formula & symmetry & system & functional & remark & result \\
\hline
SnSTe & P21/m & - & r²SCAN+rVV10 & - & N(E) within ~0.4 eV of E$_F$ 0.254 states/eV per atom \\
MgZr$_2$Sn & I4/mmm & point defect Zr$_\text{Mg}^{0}$, periodic cell with 36 atoms & r²SCAN+SOC & - & N(E) within ~0.4 eV of E$_F$ 0.633 states/eV per atom \\
Ca$_3$Mg$_2$Au$_3$ & P$\bar{3}$1m & point defect Ca$_\text{Au}^{0}$, periodic cell with 48 atoms & PBEsol & - & N(E) within ~0.4 eV of E$_F$ 0.552 states/eV per atom \\
Mg$_2$Sc$_3$Ag & P4/mmm & point defect Li$_\text{Ag}$, 25% Li doping & optB88-vdW & - & N(E) within ~0.4 eV of E$_F$ 1.121 states/eV per atom \\
RuGa & P4/mmm & point defect In$_\text{Ga}$, biaxial ε$_∥$ = -1.5% on (001), 25% In & PBEsol & - & N(E) within ~0.4 eV of E$_F$ 0.883 states/eV per atom \\
BaNi$_3$Zn$_2$ & P6/mmm & point defect Ne$_\text{i}^{0}$, periodic cell with 36 atoms & r2SCAN & - & N(E) within ~0.4 eV of E$_F$ 0.465 states/eV per atom \\
Sc$_2$HfIr$_2$ & P$\bar{3}$m1 & point defect Hf$_\text{Ir}^{0}$, periodic cell with 45 atoms & HSE06 & - & N(E) within ~0.4 eV of E$_F$ 0.507 states/eV per atom \\
TaMo2 & I4/mmm & neutral Ta vacancy, 27-atom cell & HSE06 & - & N(E) within ~0.4 eV of E$_F$ 0.541 states/eV per atom \\
ScZrTiAl & P4/nmm & - & LDA & - & N(E) within ~0.4 eV of E$_F$ 1.067 states/eV per atom \\
SrAu2Ga2 & Cmme & Ge substituting for Ga (5-fold site), 1 in 12 & r²SCAN+D3(BJ)-ATM & - & N(E) within ~0.4 eV of E$_F$ 0.392 states/eV per atom \\
Au$_5$Ag$_2$In$_6$Sb$_2$ & P1 & point defect V$_\text{Sb}^{0}$ (10-fold site), periodic cell with 30 atoms & PBEsol & - & N(E) within ~0.4 eV of E$_F$ 0.369 states/eV per atom \\
Ni3Sn2Sb & Cmcm & - & r²SCAN+rVV10 & - & N(E) within ~0.4 eV of E$_F$ 0.454 states/eV per atom \\
Ti$_2$GaN & P6$_3$/mmc & - & AM05 & - & N(E) within ~0.4 eV of E$_F$ 0.426 states/eV per atom \\
Ta$_3$B$_4$ & Immm & point defect Pd$_\text{Ta}$ (7-fold site), substitution level 1/15 & PBEsol & - & N(E) within ~0.4 eV of E$_F$ 0.261 states/eV per atom \\
Ca2Pt3InGa4 & P-4m2 & neutral In-on-Ca antisite, 30-atom cell & r²SCAN+SOC & - & N(E) within ~0.4 eV of E$_F$ 0.418 states/eV per atom \\
MnFe$_2$Pt$_2$Ni$_5$ & C2/m & point defect Co$_\text{Fe}$, substitution level 1/6 & HSE06 & - & N(E) within ~0.4 eV of E$_F$ 0.290 states/eV per atom; spin polarization P close to the Fermi level -33.30 %; total spin moment per cell 44.16 Bohr magnetons; max. atomic spin moment m$_s$ 3.852 Bohr magnetons \\
MgY$_3$O & R$\bar{3}$m & - & HSE06 & - & N(E) within ~0.4 eV of E$_F$ 0.456 states/eV per atom \\
ThCo$_9$Si$_2$ & I4$_1$/amd & point defect Fe$_\text{Co}$ (10-fold site), substitution level 1/18 & PBEsol & - & N(E) within ~0.4 eV of E$_F$ 1.239 states/eV per atom; spin polarization P close to the Fermi level -34.82 %; total spin moment per cell 16.5 Bohr magnetons; max. atomic spin moment m$_s$ 1.981 Bohr magnetons \\
Sc$_2$Ni$_3$Si & P6$_3$/mmc & - & HSE12 & - & N(E) within ~0.4 eV of E$_F$ 0.342 states/eV per atom \\
ZrPd$_5$As & P4/mmm & point defect Mo$_\text{Zr}$, substitution level 1/4 & PBEsol & - & N(E) within ~0.4 eV of E$_F$ 0.494 states/eV per atom; spin polarization P close to the Fermi level 13.23 %; total spin moment per cell 1.9 Bohr magnetons; max. atomic spin moment m$_s$ 1.274 Bohr magnetons \\
1T-titanium ditelluride & - & - & r²SCAN+D3(BJ) & - & N(E) within ~0.4 eV of E$_F$ 0.475 states/eV per atom \\
Ru3Cu2Al5 & P2/m & - & PBEsol & - & N(E) within ~0.4 eV of E$_F$ 0.291 states/eV per atom \\
RhCu & I41/amd & neutral Cu-on-Rh antisite, 32-atom cell & HSE06 & - & N(E) within ~0.4 eV of E$_F$ 0.630 states/eV per atom \\
infinite-layer CaCuO$_2$ & - & point defect P$_\text{O}$, substitution level 1/16 & PBEsol+U & - & N(E) within ~0.4 eV of E$_F$ 0.270 states/eV per atom \\
Ca$_2$Ir$_4$ZnGa$_3$ & P$\bar{4}$m2 & - & mBEEF & - & N(E) within ~0.4 eV of E$_F$ 0.375 states/eV per atom \\
Zr$_8$RhPd$_3$ & P4/mmm & point defect Pt$_\text{Pd}$ (site 2 of 2), substitution level 1/12 & BEEF-vdW & - & N(E) within ~0.4 eV of E$_F$ 0.776 states/eV per atom \\
Hf$_5$NbN$_6$ & R32 & point defect Sn$_\text{Hf}$ (site 2 of 2), 10% Sn doping & r²SCAN+SOC & - & N(E) within ~0.4 eV of E$_F$ 0.281 states/eV per atom \\
CaZrCu$_2$ & P4/mmm & point defect V$_\text{Cu}^{0}$, periodic cell with 32 atoms & r²SCAN+SOC & - & N(E) within ~0.4 eV of E$_F$ 0.782 states/eV per atom \\
Pd$_3$Au$_8$ & C2/m & - & vdW-DF2 & - & N(E) within ~0.4 eV of E$_F$ 0.314 states/eV per atom \\
Ni$_2$AuIn$_2$ & P3m1 & point defect V$_\text{Ni}^{0}$ (next to 4 Au, 4 In and 3 Ni), periodic cell with 30 atoms & r²SCAN+rVV10 & - & N(E) within ~0.4 eV of E$_F$ 0.543 states/eV per atom \\
La$_3$Ag$_4$Sn$_2$Ge$_2$ & C2/m & point defect In$_\text{Sn}$, substitution level 1/6 & SOGGA & - & N(E) within ~0.4 eV of E$_F$ 0.347 states/eV per atom \\
intermetallic UFe8Al4 & C2/m, no. 12 & - & MS0 & doubtful & N(E) within ~0.4 eV of E$_F$ 0.762 states/eV per atom; spin polarization P close to the Fermi level -27.77 %; max. atomic spin moment m$_s$ 2.250 Bohr magnetons \\